Simulation summary

Compound  Space group  System  Functional  Heat of formation [eV atom⁻¹]  experiment
SrV3In5  P-1, triclinic  -  r²SCAN  -0.2  -
La5Ta2O12  C2/m, monoclinic  -  r²SCAN  -3.6  -
Ni2TaSi  I4/mmm, tetragonal  -  r²SCAN  -0.4  -
CsFeSiO4  F-43m, cubic  -  r²SCAN  -2.4  -
Cr2Ga3Si  Cmce, orthorhombic  -  r²SCAN  -0.1  -
Sr2YAlO5  P42/mnm, tetragonal  -  r²SCAN  -3.3  -
lammerite (copper arsenate)  -  -  PBE0  -1.1  formation enthalpy = -1522.6 kJ/mol (298 K)
SiTe2Se2  P21, monoclinic  -  r²SCAN+rVV10  -0.3  -
GeSe3  P1, triclinic  -  r²SCAN+rVV10  -0.2  -
GeTeS  P21/c  -  r²SCAN+rVV10  -0.2  -
ZrWO5  Pnma  -  r²SCAN+rVV10  -2.9  -
Al3O3N  R-3m, rhombohedral  -  r²SCAN  -2.8  -
tellurium dioxide  Fm-3m, cubic  -  r²SCAN+D4  -0.7  TeO2 (P41212): formation enthalpy = -77.69 kcal/mol (298 K)
Pd3SnO5  C2/c, monoclinic  non-spin-polarized  r²SCAN+rVV10  -0.8  -
LuFeC  P42/mmc, tetragonal  -  r²SCAN  -0.3  -
BaPbCr2O5  Pnma, orthorhombic  -  r²SCAN+U  -2.3  -
Ag3ZnO2  P31m  -  r²SCAN  -0.6  -
Ca3NbO5  P21, monoclinic  -  r²SCAN  -3.1  -
zinc iodide  P-4m2, tetragonal  -  r²SCAN  -0.7  ZnI2 (ZnCl2 type): formation enthalpy = -208 kJ/mol
VNiSb  Pnma, orthorhombic  -  r²SCAN  -0.2  -
Ca3Zn2O5  R-3m, rhombohedral  -  r²SCAN  -2.4  -
Y2Cu5Bi  Imm2, orthorhombic  -  r²SCAN  -0.2  -
CaIn4S5  Imm2, orthorhombic  -  r²SCAN+rVV10  -1.0  -
Lu2ZrO5  P-1, triclinic  -  r²SCAN  -3.8  -